Calculated properties

We ran r²SCAN on C14 Laves phase YbCd$_{2}$ and found that its mean onsite force constant of the ytterbium atoms is 50 N/m and its mean onsite force constant of the cadmium atoms is 62 N/m. When triclinic BaSb$_{2}$F$_{12}$ in P$\bar{1}$ is calculated with r²SCAN+rVV10, the mean onsite force constant of the barium atoms is 87 N/m, the mean onsite force constant of the antimony atoms is 807 N/m and the mean onsite force constant of the fluorine atoms is 163 N/m. We ran r²SCAN+rVV10 on monoclinic ScSbSe$_{3}$ in P2$_{1}$/m and found that its mean onsite force constant of the scandium atoms is 109 N/m, its mean onsite force constant of the antimony atoms is 117 N/m and its mean onsite force constant of the selenium atoms is 92 N/m. When rhombohedral RbTlO$_{2}$ in R$\bar{3}$m is calculated with r²SCAN, the mean onsite force constant of the rubidium atoms is 55 N/m, the mean onsite force constant of the thallium atoms is 174 N/m and the mean onsite force constant of the oxygen atoms is 101 N/m. We ran r²SCAN on orthorhombic Y$_{2}$Ni$_{2}$In in Cmmm and found that its mean onsite force constant of the yttrium atoms is 97 N/m, its mean onsite force constant of the nickel atoms is 82 N/m and its mean onsite force constant of the indium atoms is 70 N/m. We ran r²SCAN+rVV10 on K3AuO in Pm-3m and found that its mean onsite force constant of the potassium atoms is 34 N/m, its mean onsite force constant of the gold atoms is 15 N/m and its mean onsite force constant of the oxygen atoms is 69 N/m. We ran r²SCAN+U on CrV(PO4)2F2 in P-1 and found that its mean onsite force constant of the chromium atoms is 369 N/m, its mean onsite force constant of the vanadium atoms is 505 N/m, its mean onsite force constant of the phosphorus atoms is 925 N/m, its mean onsite force constant of the oxygen atoms is 352 N/m and its mean onsite force constant of the fluorine atoms is 148 N/m. We ran r²SCAN on orthorhombic Pt$_{3}$Si in Pnma and found that its mean onsite force constant of the platinum atoms is 154 N/m and its mean onsite force constant of the silicon atoms is 175 N/m.